DFT (r2SCAN) gives Cd substituting for Ga (site 2 of 3) in AgInGa4Te8 [C2] (12.5% Cd) (remark: doubtful: the moment doesn't fit the electron count, so bands are partly filled on this k-mesh) a net spin magnetic moment per cell of 0.827 μ_B and a maximum atom-resolved spin moment of 0.085 μ_B.
DFT (r2SCAN) gives nitrogen replacing oxygen in matlockite-type yttrium oxychloride (1 in 8) a net spin magnetic moment per cell of 0.998 μ_B.
HLE17 predicts that neutral aluminum on the silicon site in pyrope garnet Mg3Al2Si3O12 (80-atom cell) has a net spin magnetic moment per cell of 0.999 μ_B and a maximum atom-resolved spin moment of 0.113 μ_B.
DD-PBE0 predicts that a neutral native scandium interstitial in scandium(III) sulfide [R-3] (30-atom cell) (remark: doubtful) has a net spin magnetic moment per cell of 0.500 μ_B and a maximum atom-resolved spin moment of 0.171 μ_B.
B1WC predicts that O substituting for N (4-fold site) in NaN3 [R-3m] (1 in 39) has a net spin magnetic moment per cell of 1 μ_B and a maximum atom-resolved spin moment of 0.372 μ_B.
rev-vdW-DF2 predicts that germanium replacing silicon in chromium silicon telluride [R-3] (1 in 6) has a net spin magnetic moment per cell of 18 μ_B and a maximum atom-resolved spin moment of 3.027 μ_B.
BEEF-vdW gives Ga substituting for Si (site 2 of 2) in ZrTiPt2Si2 [P-4m2] (1 in 8) (remark: doubtful: the moment doesn't fit the electron count, so bands are partly filled on this k-mesh) a net spin magnetic moment per cell of 0.767 μ_B and a maximum atom-resolved spin moment of 0.191 μ_B.
optB88-vdW gives sulfur replacing oxygen (site 3 of 3) in huntite-type LaFe3B4O12 (8.33% S) (remark: not the ground state) a net spin magnetic moment per cell of 15 μ_B and a maximum atom-resolved spin moment of 4.078 μ_B.